Computed values

Within r2SCAN+D3(BJ), a freestanding sheet of HgPbSe$_2$ (R3m) (1 monolayer) (remark: doubtful) is found to have an IP of 6.0 eV.
Within DFT (LDA), a freestanding sheet of 3R-molybdenum diselenide (1 monolayer) is found to have an IP of 5.6 eV.
Within HSE06@PBE, the (110) surface plane of rocksalt lead(II) selenide (Fm$\bar{3}$m) (thickness t = 8.6 Å) is found to have an IP of 5.1 eV.
Within DFT-r2SCAN, the (010) surface plane of GaIn$_3$Sb$_4$ (Cm) (thickness t = 9.3 Å) is found to have an IP of 4.8 eV.